[transition-state theory on optB88-vdW//r²SCAN+rVV10] clean (100) surface of TiN, reaction Mo(cht)(CO)3 → C10H7MoO3* + H* (by C-H scission, on the surface's metal atoms; Mo(cht)(CO)3 = tricarbonyl(cycloheptatriene)molybdenum) at a full inhibitor layer of acetylacetone (enol) (bound by Hacac → C5H7O2* + ½ H2; 3.4 per nm²), 1.78 nm² surface unit cell, gas-phase pressure of 10 Pa (remark: not checked against measurements; from a constrained structure, not a true saddle; its electronic state is in doubt; the final products' energy is unknown; with estimated vibrations): log10(r_net / s⁻¹) per site at 150 °C, competing reactions neglected = -54.3, log10(r_net / s⁻¹) per site at 250 °C, competing reactions neglected = -44.6, log10(r_net / s⁻¹) per site at 350 °C, competing reactions neglected = -37.9